Crystal & Symmetry & Method & Result \\
\hline
Sr$_2$NbVO$_6$ & I4/m & r2SCAN+U & mean Bader charge (Sr) 1.63 e; mean Bader charge (Nb) 2.81 e; mean Bader charge (V) 1.99 e; mean Bader charge (O) -1.34 e \\
C₃H₇CoNO₇ & P2₁2₁2₁, No. 19 & r2SCAN+U+rVV10 & electron density of states mass 15 m_e; effective density of conduction states at 300 K 1.5e+21 per cm³; distance to the next conduction band of its spin 0.00 eV; hole mass 22 m_e; hole density of states mass 13 m_e; effective density of valence states at 300 K 1.2e+21 per cm³ \\